Calculated properties

thermal ALD of Ti5Si3 on Si/Ti-terminated Ti5Si3(0001) from Ti(CH3)2Cp2, then SiCl4, then H2 (doses: 10 Pa for 2 s then 100 Pa for 10 s then 100 Pa for 10 s, with 5 s purges) was studied in a mean-field microkinetic model on optB88-vdW//rev-vdW-DF2 (worse than guessing on published processes) (remark: this model missed its lab check; the model has no sink for the precursor's carbon, so any that stays limits growth; some by-products' volatility is assumed; etching, with solid C favoured; that may be false, as this functional puts deposition too far uphill; the amount may depend on the film's assumed reach), where its net Si growth per cycle (400 °C) equals -5.6 atoms/nm² and its net Ti growth per cycle (400 °C) equals -9.4 atoms/nm².
Within a mean-field microkinetic model on rev-vdW-DF2 (worse than guessing on published processes), thermal ALD of TiSi2 onto the (131) surface of C54 TiSi2 (a < b < c axis convention), Si/Ti-terminated, from Ti[CH3CH(CH3)O]4 and then SiH3Cl (doses: 10 Pa for 2 s then 100 Pa for 10 s, with 5 s purges) (remark: this model missed its lab check; growth from the precursor alone may be false; the model has no sink for the precursor's carbon, so any that stays limits growth; saturation is unsure, as dense layers rebuild the surface; no growth of TiSi2, with solid SiC favoured; that may be false, as this functional puts deposition too far uphill) is found to have a net Si growth per cycle (400 °C) of 0.00 atoms/nm² and a net Ti growth per cycle (400 °C) of 0.00 atoms/nm².
Within a mean-field microkinetic model on r2SCAN+rVV10//rev-vdW-DF2 (worse than guessing on published processes), thermal ALD of TiSi on Si-terminated TiSi(210) (axes b < c < a) from Ti(N(CH3)2)3Cp, then SiH4 (doses: 10 Pa for 2 s then 100 Pa for 10 s, with 5 s purges) (remark: this model missed its lab check; the model has no sink for the precursor's carbon, so any that stays limits growth; no growth of TiSi, with solid SiC favoured; that may be false, as this functional puts deposition too far uphill) is found to have a net Si growth per cycle (100 °C) of 0.00 atoms/nm², a net Ti growth per cycle (100 °C) of 0.00 atoms/nm², a net Si growth per cycle (300 °C) of 0.00 atoms/nm², a net Ti growth per cycle (300 °C) of 0.00 atoms/nm², a net Si growth per cycle (400 °C) of 0.00 atoms/nm² and a net Ti growth per cycle (400 °C) of 0.00 atoms/nm².
MoSi2 thermal ALD with alternating MoF6 and SiH4 pulses, MoF6 first, on Si-terminated tetragonal MoSi2(112) (doses: 10 Pa for 2 s then 100 Pa for 10 s, with 5 s purges) was studied in a mean-field microkinetic model on rev-vdW-DF2 (worse than guessing on published processes) (remark: this model missed its lab check; some by-products' volatility is assumed; saturation is unsure, as dense layers rebuild the surface; self-limited growth, off the film's composition), where its net Si growth per cycle (200 °C) equals 0.27 atoms/nm².
Within a mean-field microkinetic model on r2SCAN+rVV10//rev-vdW-DF2 (worse than guessing on published processes), thermal ALD of ZrSi2 on Si-terminated ZrSi2(021) (axes c < a < b) from Zr(N(CH3)2)3Cp, then SiH3CH3 (doses: 10 Pa for 2 s then 100 Pa for 10 s, with 5 s purges) (remark: this model missed its lab check; the model has no sink for the precursor's carbon, so any that stays limits growth; no growth of ZrSi2, with solid C favoured; that may be false, as this functional puts deposition too far uphill) is found to have a net Si growth per cycle (400 °C) of 0.00 atoms/nm² and a net Zr growth per cycle (400 °C) of 0.00 atoms/nm².